Simulation summary

| Formula | Case | Functional | Remark | 0 K thermochemical limit for the reaction [eV] |
|---|---|---|---|---|
| gas-phase electron-impact dissociative ionization HCNH + e⁻ → CH⁺ + NH + 2e⁻ | parent molecule: iminomethyl radical | PBE0-D3(BJ)//ωB97X-D3(BJ) | not checked against measurements | 18.10 |
| gas-phase ion-pair formation e⁻ + tBuCOOH → CH3C(CH2)(CH3)C(O)OH⁺ (rearranged) + H⁻ + e⁻ | parent molecule: pivalic acid | r²SCAN-D4//ωB97X-D3(BJ) | not checked against measurements | 10.10 |
| electron-induced loss of a singly charged hydrogen cation from gas-phase CF₃CH₂CH₃ leaving neutral CF₃CH₂CH₂ and 2 free electrons | parent molecule: 1,1,1-trifluoropropane | r²SCAN-D4//ωB97X-D3(BJ) | - | 17.73 |
| polar dissociation of an isolated CrBr₂ molecule to CrBr⁺ and Br⁻ by electron impact | - | B2GP-PLYP-D3(BJ)//ωB97X-D3(BJ) | not checked against measurements | 8.10 |
| electron-induced loss of a singly charged fluorine cation from gas-phase HfF₂(NH₃) leaving neutral HfF(NH₃) and 2 free electrons | - | ωB97M-V//ωB97X-D3(BJ) | not checked against measurements; the spin-orbit correction may lower a closed shell slightly too much | 24.14 |
| the gas-phase dissociative ionization e⁻ + CHBrI2 → CBrI2⁺ + H + 2 e⁻ | - | r²SCAN-D4//ωB97X-D3(BJ) | - | 11.19 |
| the gas-phase dissociative ionization e⁻ + WSCl → WCl + S⁺ + 2 e⁻ | - | CCSD(T)//ωB97X-D3(BJ) | not checked against measurements | 15.83 |
| the gas-phase dissociative electron attachment e⁻ + InMe2(GeH3) → InMe(GeH3)⁻ + CH3 | - | CCSD(T)//ωB97X-D3(BJ) | not checked against measurements | 0.84 |
| gas-phase dissociative ionization e⁻ + Ir(acac)(C2H4) → Ir(C2H4) + acac⁺ (rearranged) + 2 e⁻ | acac: acetylacetonato | PBE0-D3(BJ)//ωB97X-D3(BJ) | not checked against measurements | 12.06 |
| gas-phase ion-pair formation e⁻ + Ni(EtCp)2 → Ni(EtCp)⁺ + EtCp⁻ + e⁻ | - | PBE0-D3(BJ)//ωB97X-D3(BJ) | not checked against measurements; a ground state's spin is unsure | 8.42 |
| the gas-phase dissociative ionization e⁻ + SiH(OEt)2 → Si(OEt)2⁺ + H + 2 e⁻ | - | PBE0-D3(BJ)//ωB97X-D3(BJ) | not checked against measurements | 9.94 |
| reaction ZrCl(NH₂)₂(g) + e⁻ → ZrCl(NH₂)⁺(g) + NH₂⁻(g) + e⁻ | - | r²SCAN-D4//ωB97X-D3(BJ) | not checked against measurements | 10.41 |
| gas-phase dissociative electron attachment e⁻ + AlMe2(NEt2) → AlMe(NEt2)⁻ + CH3 | - | r²SCAN-D4//ωB97X-D3(BJ) | not checked against measurements | 2.41 |
| RuCl₂(NH₂)⁻ + Cl dissociation channel of electron attachment to an isolated RuCl₃(NH₂) molecule | - | CCSD(T)//ωB97X-D3(BJ) | not checked against measurements; some of this molecule's thresholds have a large triples correction | 0.12 |
| gas-phase ion-pair formation e⁻ + GeMe3(NSi2H6) → GeMe2(NSi2H6)⁺ + CH3⁻ + e⁻ | - | PBE0-D3(BJ)//ωB97X-D3(BJ) | not checked against measurements | 9.49 |
| the gas-phase dissociative electron attachment e⁻ + MgCp(SMe) → MgCp⁻ + SMe | - | B2GP-PLYP-D3(BJ)//ωB97X-D3(BJ) | not checked against measurements | 2.30 |